Simulation summary

compound, symmetry, case, theory, result
Ta7Mo, Im-3m, -, PBEsol, D(E) averaged from about 0.4 eV below to about 0.4 eV above E_F 1.200 states/eV per atom
V3PO7, -, "(11-20) film, about 8 Å thick (on the ordered crystal's own axes)", PBEsol, calculated energy band gap 0.0 eV